DFT results

r²SCAN predicts that substitutional silicon (Si_In) near the interface in an amorphous HfO2-on-In2O3 stack, both layers amorphous (distance from interface 1 into the amorphous In2O3: 3.1 Å) (remark: one site in one model; the glass itself may hold the carrier; includes a wider rearrangement of the stack; the same calculation in HSE06 missed its lab check) has a Fermi level above the amorphous In2O3 VBM at which charge states +3 and +1 have equal formation energy of 0.51 eV.